{"formula": "Cs₂NiMoSe₄", "sg": "No. 70", "xc": "r2SCAN+rVV10", "electron effective mass [mₑ]": 2.70}
{"formula": "TiAuAl₂", "sg": "No. 123", "xc": "r²SCAN", "atomic volume [Å³ per atom]": 15.7}
{"formula": "In₂ZrBr₂Cl₄", "sg": "No. 12", "xc": "r2SCAN+rVV10", "average Bader volume of In [Å³]": 30.0, "average Bader volume of Zr [Å³]": 11.8, "average Bader volume of Br [Å³]": 34.4, "average Bader volume of Cl [Å³]": 29.6}
{"formula": "Sr₂CuFeO₆", "sg": "No. 225", "xc": "r2SCAN+U", "ΔH_f [eV/atom]": -1.92}
{"formula": "Cs₄PoS", "sg": "No. 123", "xc": "r2SCAN+rVV10", "effective mass of electrons in the (001) plane [mₑ]": 0.37, "c-axis electron effective mass [mₑ]": 0.31}
{"formula": "YSbTe", "sg": "No. 139", "xc": "r2SCAN+rVV10", "volume-specific absorption cross-section σ_abs/V of a small sphere in H₂O (400–700 nm) [μm²/μm³]": 14, "volume-specific absorption cross-section σ_abs/V of a small sphere in H₂O (700–1350 nm) [μm²/μm³]": 7.8}
{"formula": "Ca₂Pd₃Pt", "sg": "No. 166", "xc": "r²SCAN", "spectral extent of optical hyperbolicity [eV]": 0.00, "mean imaginary part of the interband dielectric function from 800 to 2500 nm": 36}
{"formula": "BaRh₁₂B₆", "sg": "No. 166", "xc": "r²SCAN", "compression modulus [GPa]": 215}